Calculated properties

| Formula | Symmetry | Case | Method | Remark | Result |
|---|---|---|---|---|---|
| wurtzite AlN with 4.17% Be and 4.17% Ge on the cation sublattice | - | cell and ions relaxed to zero stress, single Al44Be2Ge2N48 SQS cell | LDA | not checked against measurements | a 3.079 Å; c 4.933 Å |
| amorphous In-Ga-Zn oxide (In:Ga:Zn = 2:2:1) | - | O atom (bonded to 2 In and 1 Zn at 1.89 to 2.06 Å), defect-free, quenched sample 6 | HSE06 on r2SCAN geometries | such values missed their lab check; a learned potential made the glass | ¹⁷O quadrupole coupling C_Q (eQV_zz/h) 5.71 MHz |
| ZnInGaO4 | R3m, #160 | vanadium replacing zinc, ordered approximant, net defect charge +3 e, 1×10²⁶ defects/m³, e-ph scattering omitted | PBEsol (partly with r2SCAN force constants) + T-matrix and Boltzmann transport | the same calculation in r2SCAN missed its lab check on dopants that give free carriers; the defect's scattering is probably a little low; the real, disordered material conducts heat much less well | phonon thermal conductivity normal to the c-axis at 300 K 18.3 W/m-K; lattice thermal conductivity along the c axis at 300 K 13.8 W/m-K |
| amorphous multicomponent oxide with In, Ga and Zn cations in a mole ratio of 1:3:2 | - | O atom (bonded to 2 Ga and 1 Zn at 1.82 to 2.11 Å), non-defective cell, melt-quench realization 2 | r2SCAN with semicore states | such values missed their lab check; a learned potential made the glass | ¹⁷O quadrupole coupling C_Q (eQV_zz/h) 5.94 MHz |
| amorphous In2O3 | - | In atom (bonded to 4 O; to 5 O without the defect; 2.58 Å from the defect) at an O vacancy (charge 0; the missing O was bonded to 4 In; nearest metals In at 1.8 Å, In at 2.0 Å, In at 2.6 Å, In at 3.0 Å and In at 3.7 Å) | r2SCAN | such values missed their lab check, which had only other elements; a learned potential made the glass; it may ionize in a larger cell | ¹¹⁵In NQCC (C_Q) 287 MHz; EFG asymmetry parameter η 0.83 |
| amorphous InZnO_x (In/Zn = 2/1) | - | In atom (bonded to 6 O at 2.13 to 2.27 Å), non-defective cell, melt-quench realization 2 | HSE06 on r2SCAN geometries | such values missed their lab check, which had only other elements; a learned potential made the glass | ¹¹⁵In NQCC (C_Q) 162 MHz |
| the reaction H2* → 2 H* on Ru(0001) precovered with 1.9 PhEt per nm² | - | 1.59 nm² cell, PhEt: ethylbenzene | rev-vdW-DF2 | - | length of the breaking H-H bond at the TS 1.06 Å; TS imaginary mode frequency with a frozen slab (absolute value) 494 cm-1; net Bader charge of the adsorbate at the transition state -0.14 e; zero-point vibrational energy correction to the forward reaction barrier -0.04 eV |
| scission of surface-bound AlH(CH3) into surface-bound AlH and CH3 on the Al/Ni termination of NiAl(110) | - | - | optB88-vdW//rev-vdW-DF2 | the same calculation in rev-vdW-DF2 missed its lab check | energy barrier for the surface reaction from the adsorbed initial state 0.96 eV |
| the reaction Rh(acac)* → Rh* + acac* on Al/Rh-terminated RhAl(110) | - | acac: acetylacetonate | RPBE//rev-vdW-DF2 | this method puts whole depositions too far uphill | reaction energy E_rxn, non-interacting separate adsorbates 0.25 eV |
| reaction CH2C(CH2)NCCHN* → CH2C(CH2)NC* + HCN* on Ni-terminated δ-Ni2Si(100) (axes b < a < c) | - | - | harmonic transition-state theory on rev-vdW-DF2 | this method missed its lab check on barriers | log₁₀ of the forward rate constant kf (s⁻¹) at 200 °C 2.3; log₁₀ of the forward rate constant kf (s⁻¹) at 300 °C 4.4; log₁₀ of the forward rate constant kf (s⁻¹) at 400 °C 5.8; base-10 logarithm of the per-site reverse rate constant in s⁻¹ at 300 °C and unit coverages 4.5 |
| gaseous [MoCl4]2 | - | - | PBE0-D3(BJ) | a ground state's spin is unsure | electric dipole moment 0.02 D; highest occupied molecular orbital (HOMO) energy -7.55 eV; calculated HOMO-LUMO energy gap 3.42 eV; zero-point vibrational energy 30.3 kJ/mol; S⦵(298 K) 575 J/(mol K); strongest IR band position (harmonic) 446 cm-1 |
| Si-doped rutile TiO2 (2 Si replacing Ti in 8 formula units) | - | one SQS realization, zero-stress geometry, s.g. Cm, axes in the parent rutile setting with a ≤ b | LDA | the same calculation in PBEsol on the r2SCAN+rVV10 structure missed its lab check; its symmetry isn't settled | optical relative permittivity parallel to a 6.31; electronic dielectric constant ε∞ along b 6.31; clamped-ion dielectric constant in the c direction 7.38 |
| the reaction SiCl2* → SiCl* + Cl* on Si/Ti-terminated Ti5Si3(0001) | - | - | RPBE//rev-vdW-DF2 | the program warned about an electronic state; its magnetic state may differ from rev-vdW-DF2's; the barrier may be too low, as DFT didn't follow the whole path; the saddle is mainly another motion than the bond's breaking | energy barrier for the surface reaction from the adsorbed initial state 0.44 eV |
| dissociative attachment process e + TiF2Cl2 → F + TiFCl2⁻ in the gas phase | - | - | ωB97M-V//ωB97X-D3(BJ) | not checked against measurements; unsure, as CCSD(T) disagrees | thermochemical threshold at 0 K 3.49 eV |
| the aqueous cleavage of the Si-N bond of Si(CH3)(OH)2-NHSiH3 (a cluster model of SiCN) by OH⁻ | - | 3 further explicit waters, etchant at 1 mol/L, associative path | ωB97M-V/SMD//B3LYP-D4 | this method missed its lab check; ωB97M-V's Si-N barriers are far below those from measured etch rates | free energy of activation ΔG_act (25 °C, max. rise from reactants or any prior minimum) 67.7 kJ/mol; log10 of the per-bond transition state theory rate in s⁻¹ at 25 °C in 1 M etchant 0.9; log_10 of the per-bond second-order Eyring rate constant (M⁻¹ s⁻¹) at 25 °C in the dilute limit 0.9 |
| β-ZrF4(100) with one added ZrF4 unit | - | reaction Zr(py)* + 4 F* → ZrF4(py)(g) (py = pyridine) at the added Zr atom (originally bonded to 6 F), 1.54 nm² cell | r2SCAN+rVV10 | not checked against measurements | energy change on desorption of the etch product 2.60 eV |
| Mo5Si3 | I4/mcm, #140 | silicon self-interstitial (Si_i) | r2SCAN | not checked against measurements | saddle-point volume minus initial-state volume for a basal-plane jump 4.1 Å³; ν* (Vineyard), ⊥ c 5.4 THz; modulus of the saddle-point imaginary phonon frequency for migration perpendicular to the c axis 1.4 THz |
| alpha-cristobalite SiO2 (101) surface carrying 4.9 × 10¹⁴ single silanols/cm² | - | band of the bend of OH bonded to Si (mixed with the motion of the slab's own bonds; Si-O stretch of OH bonded to Si; the 3rd highest in wavenumber of 3 such; one mode per cell) at the reacting site after the step Mo(CO)6 → Mo(CO)5* + CO, 1.6 nm² per periodic cell | rev-vdW-DF2 | such values missed their lab check in r2SCAN+rVV10; the product may have lower forms; less sure, as it couples to atoms that were held | harmonic normal-mode frequency 813 cm-1 |
| tantalum- and nitrogen-doped tetragonal ZrO2 (space group P42/nmc) with Ta on 3.12% of the cation sites and N on 1.56% of the anion sites | - | cell and ions relaxed to zero stress, single Zr31TaO63N SQS cell | r2SCAN | the same calculation in r2SCAN+rVV10 missed its lab check | relative energy with respect to the ferroelectric Pca2_1 phase 31.2 meV per formula unit |
| clean monoclinic HfO2(001) | - | ordered monolayer of the carboxylic acid C12H24O2 (R-COOH → RCOO* + H*, R = undecyl, H* on a surface anion), 2.53 molecules/nm², 2 per cell | rev-vdW-DF2 | includes a rearrangement of the surface | number of gauche defects in the chains 0 per cell; average number of molecule–surface bonds 2 per molecule; average O–Hf bond length (molecule–surface) 2.18 Å |
| gaseous GaMeBr⁺ | - | singlet, cation of: bromo(methyl)gallium | ωB97X-D3(BJ) | - | Hirshfeld atomic charge of Ga 0.80 e; Hirshfeld charge on the CH₃ ligand 0.13 e; Hirshfeld atomic charge of Br 0.07 e |
| V_Si near the interface of 4H-SiC with SiO2 on both polar c-plane faces | - | 3.8 Å from the SiO2/4H-SiC(000-1) interface (C face, interface 2), on the SiC side, site bonded to 4 C | HISS | one site in one model; shallow levels aren't counted; the defect moves or rebonds away from this site | stable charge state in the p-type limit (EF at the top of the 4H-SiC valence band) 2 e; stable charge q for a Fermi energy at the 4H-SiC conduction-band edge -3 e |
| overall reaction MoF5(g) + (5/2) CH3CH2OH(g) = Mo(s) + (5/2) CH3CHO(g) + 5 HF(g) | - | - | rev-vdW-DF2 | this method missed its lab check, putting depositions too far uphill | electronic energy change of the reaction, ΔE 2.82 eV; ΔG at 200 °C with each gas at 1 bar -0.08 eV; ΔG at 300 °C with each gas at 1 bar -0.61 eV; ΔG at 400 °C with each gas at 1 bar -1.15 eV |
| electron ionization of gaseous BeO with loss of a neutral oxygen atom to leave Be⁺ + 2e⁻ | - | - | PBE0-D3(BJ)//ωB97X-D3(BJ) | not checked against measurements | thermochemical threshold at 0 K 13.37 eV |